{"compound": "gaseous GaCl2(dmp)⁺", "system": "doublet, cation of: dichloro(3-dimethylaminopropyl)gallium", "method": "ωB97X-D3(BJ)", "Cl-Ga-Cl angle [degrees]": 128, "smallest Cl-Ga-N angle [degrees]": 111, "largest Cl-Ga-N angle [degrees]": 113}